Simulation summary

crystal & system & method & remark & isotropic ⁶⁹Ga hyperfine coupling a [MHz] & axial ⁶⁹Ga hyperfine coupling b (A∥ = a + 2b) [MHz] \\
\hline
alpha-gallium(III) nitride & F$_{\mathrm{N}}$–Cd$_{\mathrm{Ga}}$ pair, charge 0, spin 1/2, about C1 symmetry, nucleus: Ga with 3 N at 1.94 to 1.96 Å, with the most spin & HSE & this charge is never the stable one; the isotropic part lacks core polarization & 1620 & 75.2 \\